amorphous InGaZnO4 (cooled at 3 K/ps), Zn atom (neighbours O at 1.87, 1.98, 2.02 and 2.43 Å; H at 1.70 Å; nearest metal Zn at 2.80 Å; 1.7 Å from the defect) at an O vacancy holding one H (charge 0; as H on metal; the missing O was bonded to 2 In, 1 Ga and 1 Zn; nearest metals In at 1.6 Å, Ga at 2.3 Å, Zn at 2.3 Å, In at 2.4 Å and Ga at 3.4 Å)
functional: LAK on r2SCAN geometries
remark: a learned potential made the glass; it may ionize in a larger cell; this form is never the stable one in HSE06
net s spin on the atom (in its PAW sphere): 0.005 electrons
net p spin on the atom (in its PAW sphere): 0.009 electrons
net d spin on the atom (in its PAW sphere): 0.005 electrons

bond scission of adsorbed CCHCCHO that gives CCHCCO* and H* on ruthenium (10-11)
functional: harmonic transition-state theory on rev-vdW-DF2
remark: this method missed its lab check on barriers
log10 of the forward rate constant in s⁻¹ (200 °C): 6.9
log10 of the forward rate constant in s⁻¹ (300 °C): 8.0
log10 of the forward rate constant in s⁻¹ (400 °C): 8.7
log10 of the backward rate constant in s⁻¹ (300 °C, per site at unit coverages): 5.9

a free-standing (001) film of 6 cation layers cut from antipolar orthorhombic (Pbca) HfO2, indexed on a 10.0 × 5.2 × 5.0 Å cell, at -1.5% biaxial strain, bare
functional: PBEsol on r2SCAN+rVV10 geometries
remark: not checked against measurements
surface energy (mean of both faces, relative to the equally strained crystal): 1.8 J/m²
energy relative to the bulk monoclinic (P21/c) phase without strain: 542.1 meV per cation
energy of the equally strained crystal that it was cut from relative to the bulk monoclinic (P21/c) phase without strain: 66.5 meV per cation
magnitude of the difference between its faces' vacuum levels: 0.00 eV

corundum (alumina), O monovacancy, net spin 1 μB at charge +1 and 0 μB at charge 0
functional: HSE
remark: such values missed their lab check
emission width at 0 K (electron capture at charge +1): 0.76 eV
emission width at 0 K (hole capture at charge 0): 0.79 eV

NH₂-terminated α-cristobalite SiO₂(101) (4.9 NH₂/nm²), HfCl4 adsorbed, 1.63 nm² cell
functional: transition-state theory on optB88-vdW//r2SCAN+rVV10
remark: not checked against measurements; the slab has a lower form; the surface is metastable, as it has a lower form
Arrhenius activation energy of molecular desorption (250 °C): 1.56 eV
log10 of the rate constant of molecular desorption in s⁻¹ (150 °C): -1.0
log10 of the rate constant of molecular desorption in s⁻¹ (250 °C): 2.6
log10 of the rate constant of molecular desorption in s⁻¹ (350 °C): 5.0
log10 of the rate constant of molecular desorption in s⁻¹ (450 °C): 6.7

elementary step Ir(CH₃NC(CH₃)NCH₂)(CO)₂* → Ir(CO)₂* + CH₃NC(CH₃)NCH₂* over Al–Ir-terminated IrAl(110)
functional: RPBE//rev-vdW-DF2
activation barrier from the adsorbed reactant: 0.68 eV

bare Mo(110), reaction Mo(CO)6 → Mo(CO)5* + CO* at a full inhibitor layer of butanal (bound by butanal → C4H7O* + ½ H2; 5.9 per nm²), 1.54 nm² cell, gas at 10 Pa
functional: transition-state theory on rev-vdW-DF2//r2SCAN+rVV10
remark: not checked against measurements; from a constrained structure, not a true saddle; with estimated vibrations
log10 of the rate constant of the reaction from the adsorbed state in s⁻¹ (250 °C): -38.3